| Compound | Case | Theory | Remark | Quadrupole coupling C_Q of ¹⁷O [MHz] | Field-gradient asymmetry η |
|---|---|---|---|---|---|
| amorphous ternary oxide containing gallium and zinc in a mole ratio of 1 to 5 | O atom (bonded to 1 Ga and 2 Zn; 2.93 Å from the defect) at an O vacancy (charge +2; the missing O was bonded to 1 Ga and 3 Zn; nearest metals Zn at 2.1 Å, Zn at 2.2 Å, Zn at 2.3 Å, Ga at 2.4 Å and Zn at 3.5 Å) | r2SCAN meta-GGA | such values missed their lab check; a learned potential made the glass; includes a lasting rearrangement of the glass | 4.97 | 0.73 |